Simulation summary

BEEF-vdW gives PbSn$_3$La$_4$O$_4$ (I4mm) an energy of formation of -2.2 eV per atom.